First-principles data

compound & space group & case & functional & remark & result \\
\hline
HgAg$_2$SiSe$_2$Te$_2$ & Pm, no. 6 & -2.4% strain applied along the [001] axis & r2SCAN & doubtful: the gap is so narrow that the bands may be crossed or inverted & computed smallest direct gap 0.166 eV \\
AlGa$_4$Fe & I4/mcm, no. 140 & +1% strain applied along the [110] axis & PBEsol & - & lattice constant a 6.230 Å; lattice constant c 9.477 Å; density 6.533 g/cm³; mean distance to the nearest neighbour 2.493 Å; shortest distance from Al to its first shell of neighbours 2.369 Å; longest distance from Al to its first shell of neighbours 2.369 Å \\
Ti$_2$PSb & P6$_3$/mmc, no. 194 & - & PET-MAD-S 1.6 (machine-learned potential) & - & formation energy -1.02 eV/atom \\
In$_2$Ga$_3$N$_4$Sb & Cm, no. 8 & - & MACE-MPA-0 (machine-learned potential) & - & bulk modulus 93 GPa \\